DFT results

Calculations on monoclinic Mg2Cd2Zn2SO5 in Cm with DFT (PBE) yield an average bond length from O to its 4 closest atoms of 2.114 Å and an average bond length from S to its 4 closest atoms of 2.334 Å. Calculations on monoclinic Hf3Zr3N6S2O in Cm with DFT (r2SCAN) yield an average bond length from O to its 4 closest atoms of 2.429 Å and an average bond length from S to its 4 closest atoms of 2.616 Å. Calculations on monoclinic Mg2Cd2Zn2S5O in Cm with DFT (PBE) yield an average bond length from O to its 4 closest atoms of 2.109 Å and an average bond length from S to its 4 closest atoms of 2.468 Å.